Simulation summary

Formula & Symmetry & Case & Method & Remark & Result \\
\hline
Al2CS & R3m, No. 160 & under uniaxial strain of -1% in the [11-20] direction & DFT-LDA & - & energy relative to the unstrained cell 1.064 meV/atom; uniaxial stress, positive in tension -2.030 GPa \\
high tridymite (SiO2) & - & strained +2.25% in shear between [0001] and [1-100] & non-SCC DFTB (tight binding) & - & energy relative to the unstrained cell 1.217 meV/atom; shear stress 1.069 GPa \\
MnBr2 & C2/m, No. 12 & strained +1.5% in shear between [010] and [001] & DFT (PBE) & doubtful: it includes the strain energy of another functional's geometry & energy relative to the unstrained cell 0.140 meV/atom \\
Mg2ZnO3 & Immm & +1.5% biaxial strain in the (001) plane & DFT (PBEsol) & - & energy relative to the unstrained cell 4.383 meV/atom; mean in-plane stress, positive in tension 5.137 GPa \\
HgZn5Te6 & Cm & -2% biaxial strain in the (100) plane & Stillinger-Weber (force field) & - & energy relative to the unstrained cell 6.370 meV/atom; mean in-plane stress, positive in tension -1.793 GPa \\
Ti2La2O7 & Cmc21, No. 36 & biaxially strained by +1% in the (001) plane & DFT (PBEsol) & - & energy relative to the unstrained cell 1.722 meV/atom; mean in-plane stress, positive in tension 2.229 GPa \\
wurtzite AlAs & P63mc & +4.5% shear strain between [0001] and [11-20] & GFN1-xTB (tight binding) & - & energy relative to the unstrained cell 3.038 meV/atom; shear stress 0.995 GPa \\
ordered ZnS0.875Se0.125 & P3m1, No. 156 & biaxially strained by +0.75% in the (0001) plane & DFT (PBE) & - & energy relative to the unstrained cell 0.785 meV/atom; mean in-plane stress, positive in tension 1.049 GPa \\